C14H12Ag2N2O4 [C2/c]
functional: r²SCAN+rVV10
electron mass within layers: 2.9 m_e
electron density of states mass: 5.5 m_e
effective density of conduction states at 300 K: 3.2e+20 per cm³
distance to the next conduction band: 0.02 eV
hole mass: 4.1 m_e
hole mass within layers: 2.8 m_e

La2Bi7O14 [P1]
functional: r2SCAN
electron mass within layers: 3.4 m_e
electron density of states mass: 6.3 m_e
effective density of conduction states at 300 K: 4e+20 per cm³
distance to the next conduction band of its spin: 2.31 eV
hole mass: 5.0 m_e
hole mass within layers: 3.5 m_e

AgTaS3 [P2_1/m]
functional: r²SCAN+rVV10
electron mass within layers: 0.34 m_e
electron density of states mass: 0.82 m_e
effective density of conduction states at 300 K: 1.9e+19 per cm³
distance to the next conduction band: 0.48 eV
hole mass: 0.35 m_e
hole mass within layers: 0.24 m_e

CrSb2F12 [P-1]
functional: r²SCAN+U+rVV10
electron mass within layers: 0.82 m_e
electron density of states mass: 0.51 m_e
effective density of conduction states at 300 K: 9e+18 per cm³
distance to the next conduction band of its spin: 0.66 eV
distance to the conduction bottom of the other spin: 0.14 eV
hole mass: 25 m_e